{"compound": "Ba2Mn2CuAlP4", "space_group": "P-4m2", "method": "DFT-r2SCAN", "magnetic moment [Bohr magnetons per atom]": 0.00}
{"compound": "Al4CoY2Si2", "space_group": "I4/mmm, no. 139", "method": "DFT-r2SCAN", "E_form [eV/atom]": -0.64}
{"compound": "KAlC2O6", "space_group": "R-3, no. 148", "method": "DFT-r2SCAN", "mean atomic volume [Å³/atom]": 11.4}
{"compound": "Rb3BeCl5", "space_group": "Fm-3m", "method": "r²SCAN+rVV10", "bulk modulus [GPa]": 16}